Simulation summary

isolated Sb⁰–Tl⁰ atom pair, lowest-energy spin-unrestricted solution found by scalar-relativistic r2SCAN → number of spin-up minus spin-down electrons with the atoms 1.6 Å apart 0.00, number of spin-up minus spin-down electrons with the atoms 1.8 Å apart 0.00, number of spin-up minus spin-down electrons with the atoms 2 Å apart 0.00, number of spin-up minus spin-down electrons with the atoms 2.2 Å apart 2, number of spin-up minus spin-down electrons with the atoms 2.4 Å apart 2, number of spin-up minus spin-down electrons with the atoms 2.6 Å apart 2
isolated I⁰–Xe⁰ atom pair, lowest-energy spin-unrestricted solution found by scalar-relativistic PBE0 (remark: unlike r2SCAN's) → number of spin-up minus spin-down electrons with the atoms 0.6 Å apart 3
isolated Li⁰–Ar⁰ atom pair, lowest-energy spin-unrestricted solution found by scalar-relativistic r2SCAN → number of spin-up minus spin-down electrons with the atoms 0.6 Å apart 1, number of spin-up minus spin-down electrons with the atoms 0.7 Å apart 1, number of spin-up minus spin-down electrons with the atoms 0.8 Å apart 1, number of spin-up minus spin-down electrons with the atoms 0.9 Å apart 1, number of spin-up minus spin-down electrons with the atoms 1 Å apart 1, number of spin-up minus spin-down electrons with the atoms 1.1 Å apart 1
isolated Lu⁰–Os⁰ atom pair, lowest-energy spin-unrestricted solution found by scalar-relativistic r2SCAN → number of spin-up minus spin-down electrons with the atoms 2 Å apart 1
isolated Rb⁰–Sn⁰ atom pair, lowest-energy spin-unrestricted solution found by scalar-relativistic CCSD(T) (remark: unlike r2SCAN's) → number of spin-up minus spin-down electrons with the atoms 0.6 Å apart 3, number of spin-up minus spin-down electrons with the atoms 0.7 Å apart 1
isolated Ca⁰–Zn⁰ atom pair, lowest-energy spin-unrestricted solution found by scalar-relativistic r2SCAN → number of spin-up minus spin-down electrons with the atoms 0.2 Å apart 4, number of spin-up minus spin-down electrons with the atoms 0.25 Å apart 2, number of spin-up minus spin-down electrons with the atoms 0.3 Å apart 2, number of spin-up minus spin-down electrons with the atoms 0.35 Å apart 0.00, number of spin-up minus spin-down electrons with the atoms 0.4 Å apart 0.00, number of spin-up minus spin-down electrons with the atoms 0.45 Å apart 0.00
isolated As⁰–Lu⁰ atom pair, lowest-energy spin-unrestricted solution found by scalar-relativistic r2SCAN → number of spin-up minus spin-down electrons with the atoms 0.8 Å apart 2, number of spin-up minus spin-down electrons with the atoms 0.9 Å apart 2, number of spin-up minus spin-down electrons with the atoms 1 Å apart 2, number of spin-up minus spin-down electrons with the atoms 1.1 Å apart 2, number of spin-up minus spin-down electrons with the atoms 1.2 Å apart 2, number of spin-up minus spin-down electrons with the atoms 1.3 Å apart 0.00
isolated Mg⁰–Ca⁰ atom pair, lowest-energy spin-unrestricted solution found by scalar-relativistic ωB97M-V (remark: unlike r2SCAN's) → number of spin-up minus spin-down electrons with the atoms 2.4 Å apart 0.00, number of spin-up minus spin-down electrons with the atoms 2.6 Å apart 0.00, number of spin-up minus spin-down electrons with the atoms 2.8 Å apart 0.00
an isolated pair of neutral He and Co atoms, lowest electronic state found, spin-unrestricted by scalar-relativistic r2SCAN → number of spin-up minus spin-down electrons with the atoms 0.6 Å apart 1, number of spin-up minus spin-down electrons with the atoms 0.7 Å apart 1, number of spin-up minus spin-down electrons with the atoms 0.8 Å apart 1, number of spin-up minus spin-down electrons with the atoms 0.9 Å apart 1, number of spin-up minus spin-down electrons with the atoms 1 Å apart 1, number of spin-up minus spin-down electrons with the atoms 1.4 Å apart 3
isolated V⁰–I⁰ atom pair, lowest-energy spin-unrestricted solution found by scalar-relativistic CCSD(T) (remark: unlike r2SCAN's) → number of spin-up minus spin-down electrons with the atoms 1.5 Å apart 2, number of spin-up minus spin-down electrons with the atoms 1.6 Å apart 2
isolated W⁰–Pb⁰ atom pair, lowest-energy spin-unrestricted solution found by scalar-relativistic r2SCAN → number of spin-up minus spin-down electrons with the atoms 0.45 Å apart 2, number of spin-up minus spin-down electrons with the atoms 0.5 Å apart 0.00, number of spin-up minus spin-down electrons with the atoms 0.6 Å apart 0.00, number of spin-up minus spin-down electrons with the atoms 0.7 Å apart 0.00, number of spin-up minus spin-down electrons with the atoms 0.8 Å apart 0.00, number of spin-up minus spin-down electrons with the atoms 0.9 Å apart 0.00
isolated Fe⁰–Cd⁰ atom pair, lowest-energy spin-unrestricted solution found by scalar-relativistic MP2 (remark: unlike r2SCAN's) → number of spin-up minus spin-down electrons with the atoms 1.2 Å apart 0.00, number of spin-up minus spin-down electrons with the atoms 1.5 Å apart 2
isolated As⁰–Sr⁰ atom pair, lowest-energy spin-unrestricted solution found by scalar-relativistic r2SCAN → number of spin-up minus spin-down electrons with the atoms 1.4 Å apart 1, number of spin-up minus spin-down electrons with the atoms 1.5 Å apart 1, number of spin-up minus spin-down electrons with the atoms 1.6 Å apart 1, number of spin-up minus spin-down electrons with the atoms 1.8 Å apart 1, number of spin-up minus spin-down electrons with the atoms 2 Å apart 1, number of spin-up minus spin-down electrons with the atoms 2.2 Å apart 1
isolated Se⁰–Kr⁰ atom pair, lowest-energy spin-unrestricted solution found by scalar-relativistic Hartree-Fock (remark: unlike r2SCAN's) → number of spin-up minus spin-down electrons with the atoms 2.4 Å apart 2
isolated Cl⁰–Co⁰ atom pair, lowest-energy spin-unrestricted solution found by scalar-relativistic r2SCAN → number of spin-up minus spin-down electrons with the atoms 0.5 Å apart 0.00, number of spin-up minus spin-down electrons with the atoms 0.6 Å apart 0.00, number of spin-up minus spin-down electrons with the atoms 0.7 Å apart 0.00, number of spin-up minus spin-down electrons with the atoms 0.8 Å apart 0.00, number of spin-up minus spin-down electrons with the atoms 0.9 Å apart 0.00, number of spin-up minus spin-down electrons with the atoms 1 Å apart 2
isolated Zr⁰–In⁰ atom pair, lowest-energy spin-unrestricted solution found by scalar-relativistic MP2 (remark: unlike r2SCAN's) → number of spin-up minus spin-down electrons with the atoms 1.2 Å apart 3, number of spin-up minus spin-down electrons with the atoms 1.3 Å apart 3, number of spin-up minus spin-down electrons with the atoms 1.4 Å apart 3, number of spin-up minus spin-down electrons with the atoms 1.5 Å apart 1, number of spin-up minus spin-down electrons with the atoms 1.6 Å apart 1, number of spin-up minus spin-down electrons with the atoms 2 Å apart 5
isolated Nb⁰–Hg⁰ atom pair, lowest-energy spin-unrestricted solution found by scalar-relativistic r2SCAN → number of spin-up minus spin-down electrons with the atoms 1.5 Å apart 5, number of spin-up minus spin-down electrons with the atoms 1.6 Å apart 5, number of spin-up minus spin-down electrons with the atoms 1.8 Å apart 5, number of spin-up minus spin-down electrons with the atoms 2 Å apart 5, number of spin-up minus spin-down electrons with the atoms 2.2 Å apart 5, number of spin-up minus spin-down electrons with the atoms 2.4 Å apart 5
isolated Ru⁰–Ag⁰ atom pair, lowest-energy spin-unrestricted solution found by scalar-relativistic Hartree-Fock (remark: unlike r2SCAN's) → number of spin-up minus spin-down electrons with the atoms 0.45 Å apart 5, number of spin-up minus spin-down electrons with the atoms 0.5 Å apart 5, number of spin-up minus spin-down electrons with the atoms 0.6 Å apart 3, number of spin-up minus spin-down electrons with the atoms 1.6 Å apart 5
isolated Cu⁰–Os⁰ atom pair, lowest-energy spin-unrestricted solution found by scalar-relativistic r2SCAN → number of spin-up minus spin-down electrons with the atoms 0.9 Å apart 3, number of spin-up minus spin-down electrons with the atoms 1 Å apart 3, number of spin-up minus spin-down electrons with the atoms 1.1 Å apart 3, number of spin-up minus spin-down electrons with the atoms 1.2 Å apart 1, number of spin-up minus spin-down electrons with the atoms 1.3 Å apart 1, number of spin-up minus spin-down electrons with the atoms 1.5 Å apart 3
isolated F⁰–Bi⁰ atom pair, lowest-energy spin-unrestricted solution found by scalar-relativistic r2SCAN → number of spin-up minus spin-down electrons with the atoms 0.25 Å apart 0.00, number of spin-up minus spin-down electrons with the atoms 0.3 Å apart 0.00, number of spin-up minus spin-down electrons with the atoms 0.4 Å apart 2, number of spin-up minus spin-down electrons with the atoms 0.45 Å apart 2, number of spin-up minus spin-down electrons with the atoms 0.5 Å apart 2, number of spin-up minus spin-down electrons with the atoms 0.6 Å apart 0.00
isolated Ar⁰–Bi⁰ atom pair, lowest-energy spin-unrestricted solution found by scalar-relativistic ωB97M-V (remark: unlike r2SCAN's) → number of spin-up minus spin-down electrons with the atoms 0.5 Å apart 1
isolated Ru⁰–Hg⁰ atom pair, lowest-energy spin-unrestricted solution found by scalar-relativistic r2SCAN → number of spin-up minus spin-down electrons with the atoms 0.4 Å apart 4, number of spin-up minus spin-down electrons with the atoms 0.45 Å apart 4, number of spin-up minus spin-down electrons with the atoms 0.5 Å apart 0.00, number of spin-up minus spin-down electrons with the atoms 0.6 Å apart 0.00, number of spin-up minus spin-down electrons with the atoms 0.7 Å apart 0.00, number of spin-up minus spin-down electrons with the atoms 0.8 Å apart 0.00
isolated Ca⁰–V⁰ atom pair, lowest-energy spin-unrestricted solution found by scalar-relativistic r2SCAN (remark: spin-contaminated, so the true ground state's may differ) → number of spin-up minus spin-down electrons with the atoms 2 Å apart 5, number of spin-up minus spin-down electrons with the atoms 2.2 Å apart 5, number of spin-up minus spin-down electrons with the atoms 2.4 Å apart 5
an isolated pair of neutral Cs and Hg atoms, lowest electronic state found, spin-unrestricted by scalar-relativistic Hartree-Fock (remark: unlike r2SCAN's) → number of spin-up minus spin-down electrons with the atoms 0.45 Å apart 3, number of spin-up minus spin-down electrons with the atoms 0.7 Å apart 5
an isolated pair of neutral Sn and Cs atoms, lowest electronic state found, spin-unrestricted by scalar-relativistic r2SCAN (remark: spin-contaminated, so the true ground state's may differ) → number of spin-up minus spin-down electrons with the atoms 0.4 Å apart 1
an isolated pair of neutral Kr and Pt atoms, lowest electronic state found, spin-unrestricted by scalar-relativistic Hartree-Fock (remark: unlike r2SCAN's) → number of spin-up minus spin-down electrons with the atoms 0.35 Å apart 2, number of spin-up minus spin-down electrons with the atoms 0.7 Å apart 2, number of spin-up minus spin-down electrons with the atoms 2.4 Å apart 2
an isolated pair of neutral Nb and Cd atoms, lowest electronic state found, spin-unrestricted by scalar-relativistic MP2 (remark: unlike r2SCAN's) → number of spin-up minus spin-down electrons with the atoms 0.9 Å apart 5, number of spin-up minus spin-down electrons with the atoms 1 Å apart 5, number of spin-up minus spin-down electrons with the atoms 1.1 Å apart 5, number of spin-up minus spin-down electrons with the atoms 1.2 Å apart 5
isolated P⁰–Nb⁰ atom pair, lowest-energy spin-unrestricted solution found by scalar-relativistic LDA (remark: unlike r2SCAN's) → number of spin-up minus spin-down electrons with the atoms 0.25 Å apart 0.00, number of spin-up minus spin-down electrons with the atoms 0.3 Å apart 0.00, number of spin-up minus spin-down electrons with the atoms 0.35 Å apart 0.00, number of spin-up minus spin-down electrons with the atoms 0.4 Å apart 0.00, number of spin-up minus spin-down electrons with the atoms 1 Å apart 0.00, number of spin-up minus spin-down electrons with the atoms 1.2 Å apart 2
isolated Cu⁰–Mo⁰ atom pair, lowest-energy spin-unrestricted solution found by scalar-relativistic r2SCAN → number of spin-up minus spin-down electrons with the atoms 0.3 Å apart 3, number of spin-up minus spin-down electrons with the atoms 0.35 Å apart 3, number of spin-up minus spin-down electrons with the atoms 0.4 Å apart 3, number of spin-up minus spin-down electrons with the atoms 0.45 Å apart 3, number of spin-up minus spin-down electrons with the atoms 0.5 Å apart 3, number of spin-up minus spin-down electrons with the atoms 0.6 Å apart 3
an isolated pair of neutral Cl and Re atoms, lowest electronic state found, spin-unrestricted by scalar-relativistic MP2 (remark: unlike r2SCAN's) → number of spin-up minus spin-down electrons with the atoms 1.4 Å apart 0.00
isolated B⁰–Tl⁰ atom pair, lowest-energy spin-unrestricted solution found by scalar-relativistic r2SCAN → number of spin-up minus spin-down electrons with the atoms 0.5 Å apart 0.00, number of spin-up minus spin-down electrons with the atoms 0.6 Å apart 2, number of spin-up minus spin-down electrons with the atoms 0.7 Å apart 2, number of spin-up minus spin-down electrons with the atoms 0.8 Å apart 2, number of spin-up minus spin-down electrons with the atoms 0.9 Å apart 2, number of spin-up minus spin-down electrons with the atoms 1 Å apart 2
isolated Ru⁰–Sn⁰ atom pair, lowest-energy spin-unrestricted solution found by scalar-relativistic ωB97M-V (remark: unlike r2SCAN's) → number of spin-up minus spin-down electrons with the atoms 0.45 Å apart 2, number of spin-up minus spin-down electrons with the atoms 0.6 Å apart 0.00